Calculated properties

1. 4H-silicon carbide (space group P63mc), substitutional Li on the C site, on the 2a site with 4 Si neighbours at a mean 1.89 Å: HSE06 (remark: a charge may not be stable) emission width at 300 K (electron capture at charge +2) 0.46 eV